Simulation summary

Cu₂Ba₂S₃O in Fmmm
functional: HSE06 hybrid DFT
remark: doubtful: the cell and its end members may not have kept one structure
energy of mixing from BaCuO2 and BaCuS2 in the P4/mmm structure: 95.84 meV/atom